Calculated properties

HSE06 hybrid DFT predicts that CuTi4Al5 (space group P4/mmm) has a volume of 15.5 Å³ per atom.